Sr2IrZn (R3m)
functional: PBEsol
lowest Γ-point phonon frequency excluding acoustic modes (imaginary reported as negative): 80.32 cm^-1

orthorhombic SrScCuSeTe2 (Cmcm)
functional: PET-OMat-S (machine-learned potential)
lowest Γ-point phonon frequency excluding acoustic modes (imaginary reported as negative): 50.86 cm^-1

tetragonal K2CdSnS4 (I-4)
functional: PBEsol
lowest Γ-point phonon frequency excluding acoustic modes (imaginary reported as negative): 53.93 cm^-1

orthorhombic Co5Pt6Cu (Cmmm)
functional: EAM (force field)
lowest Γ-point phonon frequency excluding acoustic modes (imaginary reported as negative): 76.31 cm^-1

orthorhombic NiAsS (Pca21)
functional: PET-OMat-S (machine-learned potential)
lowest Γ-point phonon frequency excluding acoustic modes (imaginary reported as negative): 114.7 cm^-1

trigonal Pt2Ga2Al (P-3m1)
functional: PBEsol
lowest Γ-point phonon frequency excluding acoustic modes (imaginary reported as negative): 93.03 cm^-1

BaSr4Ca8 (C2/m)
functional: PBEsol
lowest Γ-point phonon frequency excluding acoustic modes (imaginary reported as negative): 28.23 cm^-1

monoclinic In2S2Se (C2/c)
functional: PET-OMAD-S (machine-learned potential)
lowest Γ-point phonon frequency excluding acoustic modes (imaginary reported as negative): 53.77 cm^-1

La3Bi2S (P-3m1)
functional: MACE-MPA-0 (machine-learned potential)
lowest Γ-point phonon frequency excluding acoustic modes (imaginary reported as negative): 57.87 cm^-1

hexagonal CaCuAs (P-6m2)
functional: SevenNet-0 (machine-learned potential)
lowest Γ-point phonon frequency excluding acoustic modes (imaginary reported as negative): 67.33 cm^-1

Mn2Pt5Zn (Pbam)
functional: MACE-MPA-0 (machine-learned potential)
lowest Γ-point phonon frequency excluding acoustic modes (imaginary reported as negative): 46.64 cm^-1

rhombohedral Co2Pd3 (R-3m)
functional: MEAM (force field)
lowest Γ-point phonon frequency excluding acoustic modes (imaginary reported as negative): 69.28 cm^-1

tetragonal Ta5Fe (P4/mmm)
functional: PBEsol
lowest Γ-point phonon frequency excluding acoustic modes (imaginary reported as negative): 63.76 cm^-1

tetragonal Pb2CdSnTe4 (P4mm)
functional: PBEsol
lowest Γ-point phonon frequency excluding acoustic modes (imaginary reported as negative): -25.91 cm^-1

ScZr2In3 (Cmmm)
functional: PET-OMat-S (machine-learned potential)
lowest Γ-point phonon frequency excluding acoustic modes (imaginary reported as negative): 102.9 cm^-1

orthorhombic NbWB (Cmcm)
functional: PBEsol
lowest Γ-point phonon frequency excluding acoustic modes (imaginary reported as negative): 149.2 cm^-1

LaGa2Ge2 (P-3m1)
functional: PET-OMat-S (machine-learned potential)
lowest Γ-point phonon frequency excluding acoustic modes (imaginary reported as negative): 69.39 cm^-1

tetragonal SrRhCoSi2 (I-4m2)
functional: PBEsol
lowest Γ-point phonon frequency excluding acoustic modes (imaginary reported as negative): 150.1 cm^-1

orthorhombic V4Ni2P3 (Amm2)
functional: PBEsol
lowest Γ-point phonon frequency excluding acoustic modes (imaginary reported as negative): 148.5 cm^-1

tetragonal Ti3MoCo2 (P4/mmm)
functional: EAM (force field)
lowest Γ-point phonon frequency excluding acoustic modes (imaginary reported as negative): 117.2 cm^-1

orthorhombic CsRbAuP (Ama2)
functional: PBEsol
lowest Γ-point phonon frequency excluding acoustic modes (imaginary reported as negative): 35.14 cm^-1

orthorhombic MgY3Ir3Zn2 (Amm2)
functional: PBEsol
lowest Γ-point phonon frequency excluding acoustic modes (imaginary reported as negative): 86.80 cm^-1

rhombohedral MgLaAu4Zn2 (R-3m)
functional: PET-MAD-S 1.6 (machine-learned potential)
lowest Γ-point phonon frequency excluding acoustic modes (imaginary reported as negative): 46.40 cm^-1

orthorhombic InAl4P2As3 (Imm2)
functional: MACE-MPA-0+D3(BJ) (machine-learned potential)
lowest Γ-point phonon frequency excluding acoustic modes (imaginary reported as negative): 55.35 cm^-1

Ag2Cu7Al3 (Imm2)
functional: PET-MAD-S 1.6 (machine-learned potential)
lowest Γ-point phonon frequency excluding acoustic modes (imaginary reported as negative): 81.05 cm^-1

Cu3SbTe4 (I-42m)
functional: PBEsol
lowest Γ-point phonon frequency excluding acoustic modes (imaginary reported as negative): 49.15 cm^-1

tetragonal Cu2ZnBr4 (I-42m)
functional: PBEsol
lowest Γ-point phonon frequency excluding acoustic modes (imaginary reported as negative): 53.26 cm^-1

MnFe4PtNi2 (Cm)
functional: PET-OMat-S (machine-learned potential)
lowest Γ-point phonon frequency excluding acoustic modes (imaginary reported as negative): 52.58 cm^-1

hexagonal InAl2C (P63/mmc)
functional: r2SCAN
lowest Γ-point phonon frequency excluding acoustic modes (imaginary reported as negative): 44.52 cm^-1

Cu4ZnAl (C2/m)
functional: PBEsol
lowest Γ-point phonon frequency excluding acoustic modes (imaginary reported as negative): 123.5 cm^-1

hexagonal Ta3NbC2N2 (P-6m2)
functional: PBEsol
lowest Γ-point phonon frequency excluding acoustic modes (imaginary reported as negative): 89.06 cm^-1

Sc3InGaN5 (Imm2)
functional: PET-MAD-S 1.6 (machine-learned potential)
lowest Γ-point phonon frequency excluding acoustic modes (imaginary reported as negative): -25.02 cm^-1